Computed values

cubic K2TeBr6 (space group Fm-3m) by PBE0@PBE => calculated direct gap Eg,dir 3.526 eV
ordered In0.5Al0.5N (space group P3m1) by LAK => calculated direct gap Eg,dir 1.622 eV; vs experimental value: In0.5Al0.5N (alloy, wurtzite, P63mc): optical gap = 2.56 eV (film, sputtered on sapphire, degenerate n-type 10^20-10^21 cm-3, Burstein-Moss shifted)
Bi4O4TeSe (space group Cmmm) by PBEsol (remark: doubtful: the gap is so narrow that the bands may be crossed or inverted) => calculated direct gap Eg,dir 1.030 eV
B3N2Sb (space group P31m) by PBE0@PBE => calculated direct gap Eg,dir 3.127 eV
Cs2LaYZn2Te6 (space group C2/m), under uniaxial strain of +2% in the [001] direction by r2SCAN => calculated direct gap Eg,dir 1.915 eV
K2Sb2Al2O7 (space group P-3m1), sheared by +2.4% between the [1-100] and [0001] axes by PBEsol => calculated direct gap Eg,dir 3.526 eV
cubic GeTe by GW (G₀W₀@PBE) (remark: doubtful: the gap is so narrow that the bands may be crossed or inverted) => calculated direct gap Eg,dir 0.118 eV
RbAgO (space group I4/mmm), -0.5% biaxial strain in the (001) plane by HSE06@PBE => calculated direct gap Eg,dir 3.005 eV